First-principles data

[r2SCAN meta-GGA] reduced-density amorphous InGaZnO4 (ρ = 5.53 g cm⁻³), O atom (neighbours Zn at 1.88 Å (which has 3 O), Zn at 1.93 Å (4 O), In at 2.01 Å (4 O); 3.39 Å from the defect) at an O vacancy (charge +2; the missing O was bonded to 2 In and 1 Zn; nearest metals Zn at 2.8 Å, In at 2.9 Å, Zn at 3.2 Å, In at 3.3 Å and Ga at 3.6 Å) (remark: such values missed their lab check; a learned potential made the glass; the sign means little, as η is near 1): ¹⁷O quadrupolar coupling constant C_Q = 3.72 MHz, quadrupolar asymmetry = 0.98